monoclinic VSnSe$_{4}$ [No. 10], ε_[010] = -4.5%, uniaxial / PBE+rVV10L / density of electronic states g(E) within roughly 0.4 eV on either side of the Fermi level: 0.520 states/eV per atom / largest single-site spin moment (m$_{max}$): 0.991 μB
ZrTiSi4 [Pmmn] / LDA / density of electronic states g(E) within roughly 0.4 eV on either side of the Fermi level: 0.263 states/eV per atom
trigonal Ti$_{2}$Ta$_{3}$Nb$_{3}$C$_{4}$ [No. 156] / PW91+SOC (remark: doubtful) / density of electronic states g(E) within roughly 0.4 eV on either side of the Fermi level: 0.580 states/eV per atom
rhombohedral CuZn$_{6}$O$_{7}$ [No. 160] / PBEsol (remark: doubtful) / density of electronic states g(E) within roughly 0.4 eV on either side of the Fermi level: 0.210 states/eV per atom
orthorhombic WNbIr$_{2}$O$_{8}$ [No. 47] / PBEsol / density of electronic states g(E) within roughly 0.4 eV on either side of the Fermi level: 0.326 states/eV per atom
rhombohedral Fe$_{6}$AuSn$_{4}$ [No. 166] / WC / density of electronic states g(E) within roughly 0.4 eV on either side of the Fermi level: 0.661 states/eV per atom / near-E$_{F}$ spin polarization: -29.60 % / largest single-site spin moment (m$_{max}$): 2.129 μB
CaCdZn10 [P6/mmm], +1.2% uniaxial strain along [11-20] / r2SCAN / density of electronic states g(E) within roughly 0.4 eV on either side of the Fermi level: 0.317 states/eV per atom / uniaxial stress σ (positive in tension): -0.286 GPa
orthorhombic Co$_{2}$Ni$_{3}$Si$_{10}$ [No. 71], +2.25% shear deformation between [100] and [001] / MS2 / density of electronic states g(E) within roughly 0.4 eV on either side of the Fermi level: 0.167 states/eV per atom
rhombohedral CoCu$_{5}$Sn$_{6}$ [No. 148], under biaxial strain of +3% in the (0001) plane / RPBE / density of electronic states g(E) within roughly 0.4 eV on either side of the Fermi level: 0.518 states/eV per atom
rhombohedral YScN$_{2}$ [No. 166] / LDA / density of electronic states g(E) within roughly 0.4 eV on either side of the Fermi level: 0.045 states/eV per atom / total energy with respect to the C2/m-ordered phase: -19.05 meV/atom
trigonal NiMoAl$_{10}$ [No. 149] / AM05 / density of electronic states g(E) within roughly 0.4 eV on either side of the Fermi level: 0.489 states/eV per atom
spinel iron chromium sulfide, under biaxial strain of -0.5% in the (001) plane / PBE (remark: not the ground state; doubtful) / density of electronic states g(E) within roughly 0.4 eV on either side of the Fermi level: 0.652 states/eV per atom / near-E$_{F}$ spin polarization: -38.81 %
orthorhombic TaRuO$_{4}$ [No. 31] / PBEsol / density of electronic states g(E) within roughly 0.4 eV on either side of the Fermi level: 0.409 states/eV per atom
orthorhombic TiTaNbRu$_{3}$ [No. 25] / r2SCAN / density of electronic states g(E) within roughly 0.4 eV on either side of the Fermi level: 0.732 states/eV per atom
tetragonal MnFePtNi$_{9}$ [No. 99], (110)-plane biaxial strain: -2.4%, cell clamped out of plane / PBEsol / density of electronic states g(E) within roughly 0.4 eV on either side of the Fermi level: 1.091 states/eV per atom / near-E$_{F}$ spin polarization: -31.86 % / largest single-site spin moment (m$_{max}$): 2.946 μB / energy relative to the unstrained structure: 23.95 meV/atom / mean in-plane normal stress in the tension-positive convention: -14.51 GPa
Sn7Si5 [P3m1], +2.4% uniaxial strain along [11-20] / rVV10 (remark: doubtful: the k-mesh, or the interpolation on it, may be too coarse) / density of electronic states g(E) within roughly 0.4 eV on either side of the Fermi level: 0.195 states/eV per atom
tetragonal MnRuCo$_{2}$Pt$_{2}$Ni$_{2}$ [No. 123], under biaxial strain of -3.6% in the (001) plane / PBE / density of electronic states g(E) within roughly 0.4 eV on either side of the Fermi level: 1.116 states/eV per atom / near-E$_{F}$ spin polarization: -4.33 % / largest single-site spin moment (m$_{max}$): 3.327 μB / energy relative to the unstrained structure: 31.80 meV/atom / mean in-plane normal stress in the tension-positive convention: -11.90 GPa
Sr3Co2Se5Cl2 [I4/mmm] / LDA / density of electronic states g(E) within roughly 0.4 eV on either side of the Fermi level: 0.590 states/eV per atom
trigonal W$_{2}$NbCrN$_{4}$ [No. 156], (0001)-plane biaxial strain: +2%, cell clamped out of plane / r2SCAN / density of electronic states g(E) within roughly 0.4 eV on either side of the Fermi level: 0.504 states/eV per atom / energy relative to the unstrained structure: 19.77 meV/atom / mean in-plane normal stress in the tension-positive convention: 15.29 GPa
trigonal Pb$_{3}$P$_{2}$As$_{4}$I$_{4}$ [No. 156] / PBEsol (remark: doubtful: the average over energy may be far from the value at the Fermi level itself, and can even change the other way) / density of electronic states g(E) within roughly 0.4 eV on either side of the Fermi level: 0.603 states/eV per atom
orthorhombic Co$_{3}$NiSi$_{8}$ [No. 47], ε_[001] = +3%, uniaxial / LDA / density of electronic states g(E) within roughly 0.4 eV on either side of the Fermi level: 0.288 states/eV per atom
W3AlC2 [P63/mmc] / BLYP / density of electronic states g(E) within roughly 0.4 eV on either side of the Fermi level: 0.656 states/eV per atom
orthorhombic Fe$_{2}$CoNi$_{9}$ [No. 65] / LDA / density of electronic states g(E) within roughly 0.4 eV on either side of the Fermi level: 1.151 states/eV per atom / near-E$_{F}$ spin polarization: -61.86 % / largest single-site spin moment (m$_{max}$): 2.714 μB
RuCo2PtSi8 [R3m] / WC / density of electronic states g(E) within roughly 0.4 eV on either side of the Fermi level: 0.345 states/eV per atom